Computed values

r²SCAN+rVV10 gives the reaction Mo(CO)6 → Mo(CO)5* + CO* (dissociative adsorption) on bare Ir(111) facet (1.02 nm² cell) (remark: this method missed its lab check on barriers; no saddle was found) an activation energy from the start of the reaction path of 0.00 eV.
r²SCAN+rVV10 gives the reaction SiCl2(g) → SiCl2* (addition to dangling bonds; the Si atom bridges the two sites) at the two atoms of one dimer (bare Si and bare Si) on 2×1-reconstructed 3C-SiC(001) surface, otherwise fully H-terminated (1.52 nm² cell) (remark: this method missed its lab check on barriers; no saddle was found) an activation energy from the start of the reaction path of 0.00 eV.
RPBE//r²SCAN+rVV10 gives the reaction O-H* + Si2Cl6 → O-Si(SiCl3)Cl2* + HCl (first ligand exchange; SiCl3 = trichlorosilyl) on OH-terminated amorphous SiO₂ (4.1 OH/nm²) (1.45 nm² cell) (remark: r2SCAN+rVV10 missed its lab check on barriers; one patch of a glass that a learned potential made) a forward barrier, highest climb from a minimum to a saddle point of 1.06 eV and an E_rev‡, largest minimum-to-saddle rise of 1.27 eV.
HSE06-D3(BJ)//r²SCAN+rVV10 predicts that the etch step *InCl2 + HCl(g) → *InCl2-Cl + H (on 1 O) (HCl splitting its H-Cl bond; once the site has reacted with 2 HCl) on bare (111)-oriented bixbyite In₂O₃ surface (1.78 nm² cell) (remark: not checked against measurements; the reference surface relaxed to a lower form) has a ΔE‡ relative to the adsorbed reactants of 0.18 eV and a ΔETS vs. isolated reactants of -0.42 eV.
PBE0-D3(BJ) on r²SCAN+rVV10 geometries gives the reaction Al-O + HCl → Al-Cl + H-O of one molecule with one Al-O bond in amorphous Al2SiO5 (at the bond with the lowest transition state found) (remark: barely checked against measurements; a learned potential made the glass; probably about 0.2 eV too low, to judge by coupled cluster on molecules; the search is unsure in glasses with a metal; the molecule may have easier ways to react) a barrier to reaction from the molecule's energetically most favourable state beside the bond of 0.34 eV.
rev-vdW-DF2 on r²SCAN+rVV10 geometries gives the reaction Si-O + CH3OH → Si-OCH3 + H-O of one molecule with one Si-O bond in carbon-doped oxide (SiCOH) with one CH3 for every three Si (amorphous Si₃₀C₁₀O₅₅H₃₀ model) (at the bond with the lowest transition state found) (remark: barely checked against measurements; the glass is a bond-switching model; probably about 0.2 eV too low, to judge by coupled cluster on molecules) a barrier to reaction from the molecule's energetically most favourable state beside the bond of 0.86 eV.
rev-vdW-DF2//r²SCAN+rVV10 gives the etch step *RuO2Cl + *Cl → RuO2Cl2(g) (the Ru is an adatom, and takes Cl from the terrace) on Ru(101̄0) with 1.1 Cl/nm² on the terrace (0.92 nm² cell) (remark: not checked against measurements; its electronic state is in doubt; r2SCAN+rVV10's magnetism here may be an artefact) an Ea of 0.56 eV, an ETS − E_products(ads) of 0.17 eV and a maximum energy climb along the path through desorption, from any state to a later one of 7.67 eV.
ωB97M-V//r²SCAN+rVV10 gives the ligand transfer F* + AlH(CH3)2 → H* + AlF(CH3)2, which hands H to a top Al atom (originally bonded to 2 O and 2 F) on fluorinated alpha-Al₂O₃(0001), 10.2 F/nm² (1.37 nm² cell) (remark: r2SCAN+rVV10 missed its lab check on barriers; a higher saddle may lie on the way; a lower path may exist; the saddle may be that of another motion; the starting site has a lower form) an intrinsic barrier from the adsorbed state of 0.17 eV, a ΔETS (relative to the separated reactants) of -1.60 eV, an ETS − E_products(ads) of 0.58 eV and a maximum energy climb along the path through desorption, from any state to a later one of 1.92 eV.